Pd2Si [P31m], Li substituting for Pd (4-fold site), 1/18 substitution / DFT (LDA) / average DOS within approximately ±0.4 eV of the Fermi level: 0.195 states/eV per atom
Sn3Ti5 [P6_3/mcm], As substituting for Sn, 1/12 substitution / r2SCAN+SOC / average DOS within approximately ±0.4 eV of the Fermi level: 0.822 states/eV per atom
Sc4AuCu2Ga [R-3m], Ag substituting for Au, 1 in 4 / DFT-HSE06 / average DOS within approximately ±0.4 eV of the Fermi level: 0.517 states/eV per atom
Ta3Cr8Ga [P3m1], neutral Ta vacancy (next to 12 Cr, 3 Ga and 1 Ta), 36-atom cell / BLYP / average DOS within approximately ±0.4 eV of the Fermi level: 0.981 states/eV per atom
BaMg4In8 [C2/m] / DFT-HSE06 / average DOS within approximately ±0.4 eV of the Fermi level: 0.346 states/eV per atom
HfGaS [P4/nmm], neutral S interstitial, 48-atom cell / N12 / average DOS within approximately ±0.4 eV of the Fermi level: 0.274 states/eV per atom
VTaC2 [P4mm], neutral Ta-on-V antisite (site 3 of 3), 48-atom cell / r2SCAN+rVV10+SOC / average DOS within approximately ±0.4 eV of the Fermi level: 0.429 states/eV per atom
ZrRu3C [Pm-3m], Y substituting for Zr, 1 in 8 / HSE12s / average DOS within approximately ±0.4 eV of the Fermi level: 0.210 states/eV per atom
Al2Cu4ScZn [P4/mmm], Si substituting for Al (8-fold site), 1/8 substitution / DFT-PBEsol / average DOS within approximately ±0.4 eV of the Fermi level: 0.384 states/eV per atom
4Ha-Se2Ta, La substituting for Ta (site 2 of 3), 1/16 substitution / HISS (remark: doubtful: the cells may differ in a second way, such as a distortion that only some of them made, so their differences needn't come from the stated change) / average DOS within approximately ±0.4 eV of the Fermi level: 0.316 states/eV per atom
Au3BiSr4 [I4/mmm], neutral Bi-on-Sr antisite, calculated in a cell of 32 atoms / DFT-PBEsol / average DOS within approximately ±0.4 eV of the Fermi level: 0.458 states/eV per atom
Al4MoTi [I-4m2], vanadium substituting for Mo, 1/4 substitution / OFR2 / average DOS within approximately ±0.4 eV of the Fermi level: 0.610 states/eV per atom